DFT results

Formula & Case & Functional & Remark & ΔE$_{r}$ averaged over coverage from 0 to this value [eV] \\
\hline
initially bare Al(100), after adsorbing 9.4 S per nm² & reaction H2S(g) → S(surface) + H2(g), 1.27 nm² cell & r²SCAN+rVV10 & this method missed its lab check; a rebuilt layer, which a real surface needn't reach & -1.81 \\